DFT results

otherwise H-passivated 4H-SiC(0001) surface with bilayer-high steps, reaction SiH3CH3(g) → SiH2CH3* + H* (dissociative adsorption; SiH2CH3 goes to the C atom and H to the Si atom) at an atom of a step's edge and a top atom bonded to it (bare C and bare Si), surface cell area 2.62 nm² / r²SCAN+rVV10 / length of the newly formed Si-C bond in the product 1.93 Å / length of the newly formed H-Si bond in the product 1.48 Å